Computed values

When chemical (antisite) disorder in hexagonal VSi2 in P6_222, No. 180 (chemical long-range order 0.76 on a scale from 0 for random to 1 for ordered) is calculated with DFT-PBEsol, the smallest nearest-neighbour separation between vanadium atoms is 2.42 Å, the d_min(V–Si) is 2.35 Å and the smallest nearest-neighbour separation between silicon atoms is 2.37 Å.